CN* dissociation to C* and N* on the Si/Ti termination of Ti₅Si₃(0001) by r2SCAN+rVV10//rev-vdW-DF2 (remark: the same calculation in rev-vdW-DF2 missed its lab check; run without spin, with rev-vdW-DF2's change with spin added; the program warned about an electronic state) => activation barrier relative to the adsorbed reactant 1.64 eV